DFT results

formula, space group, functional, remark, result, experiment
IrFeLaO6, "P21/m, monoclinic", r2SCAN+U, -, magnetic moment 0.00 μB per atom, -
WCl4, "C2, monoclinic", r2SCAN+U+rVV10, -, calculated band gap 1.59 eV, -
TiCs2SiO5, "C2/m, monoclinic", DFT (r2SCAN), -, density 3.84 g/cm³; energy above competing phases 38 meV/atom; cohesive energy 5.55 eV/atom, -
BeLi2F4, "Fd-3m, cubic", DFT (PBEsol), -, formation energy -3.08 eV per atom, "BeLi2F4 (R-3): formation enthalpy -544.25 kcal/mol, or -3.3716 eV/atom (298 K)"
Cu2O, Fd-3m, DFT (r2SCAN), -, calculated least direct gap 1.28 eV, "Cu2O (Pn-3m): band gap 2.17 eV (300 K, direct)"
MnAcAs2, "P4/nmm, tetragonal", DFT (r2SCAN), -, density 7.51 g/cm³; energy above competing phases 128 meV/atom; cohesive energy 4.11 eV/atom; states at Fermi level 0.80 per eV per atom, -
BiMgNa, "P4/nmm, tetragonal", r2SCAN+rVV10, -, bulk modulus 27 GPa, -
CeAsS, "P4/nmm, tetragonal", DFT (PBEsol), the magnetic order is undecided, largest atomic moment 0.37 μB; magnetisation 0.00 T; size of the spin polarisation at Fermi level 0.0 %; lead of parallel spins over the best other order -2 meV per magnetic atom, -